First-principles data

* cubic ScMnFe4 [No. 216]: LDA E_form -0.07 eV/atom
* orthorhombic Ti2NbSn [No. 40], (110) facet, 6.4 Å film: r2SCAN electron work function 3.80 eV
* tetragonal LaRu2SiAs [No. 107], (100) facet, 12.6 Å film: r2SCAN+SOC density of states within about 0.2 eV of the Fermi energy 0.439 states/eV per atom
* monoclinic AgCuSnTe3 [No. 11], neutral Te antisite on the Sn site, 24-atom cell: PBEsol density of states within about 0.4 eV of the Fermi energy 0.461 states/eV per atom
* orthorhombic ordered Mg0.25Hg0.75Te [No. 31], neutral vacancy on the Mg sublattice, 32-atom cell, from the pure elements: PET-OMat-S (machine-learned potential) formation energy 2.73 eV
* monoclinic Ca2HfPbO6 [No. 14], (010) facet, 11.6 Å film: LDA electron affinity χ 4.44 eV
* Hf2PSeS [P1]: r2SCAN+D3(BJ) E_form -1.60 eV/atom
* tetragonal ordered ScAs0.5Sb0.5 [No. 123], (110) facet, 8.4 Å film: HISS+SOC (remark: doubtful) electron affinity χ 4.06 eV
* Ga3SeS2, Pb substitutional on Ga (site 4 of 6) in a sheet, 1 in 18: r2SCAN calculated largest spacing between adjacent energy levels near the Fermi level 1.379 eV, calculated gap between the highest occupied and lowest unoccupied levels 0.000 eV
* orthorhombic SrCa2ZnN [No. 47], K substitutional on Sr, 1 in 6: r2SCAN substitution energy E_sub 1.49 eV
* Nb2MoCN2 [P3m1], Sb substituting for Nb (next to 3 C and 3 N), 1 in 8: HSE06 density of states within about 0.4 eV of the Fermi energy 0.078 states/eV per atom
* orthorhombic CsKCdSn [No. 38], neutral K self-interstitial, 32-atom cell, from the pure elements: HSE06 (remark: doubtful: it includes the strain energy of another functional's geometry) formation energy 0.95 eV